Computed values

The (10-10) surface of TiNb2C [P63/mmc] (5.3 Å film) was studied in HISS, where its average DOS within approximately ±0.2 eV of the Fermi level equals 0.324 states/eV per atom. The neutral magnesium vacancy (site 1 of 3) in ordered Mg0.375Cd0.25Zn0.375O [Cm] (32-atom cell) was studied in r²SCAN, where its average outward displacement of the defect's nearest neighbors equals 0.216 Å and its largest displacement of a host atom equals 0.231 Å.